hydroxylated m-HfO2 (-111) surface, terminal OH density 2.3 nm⁻² and bridging OH density 2.3 nm⁻², following replacement of 3.1 OH nm⁻² by F, removal of one surface atom as HfF4(g), surface area of 1.31 nm² per cell by RPBE//r2SCAN+rVV10 (remark: not checked against measurements; an upper bound) => removal energy of the most easily removed site found, with surface species providing any ligands 3.49 eV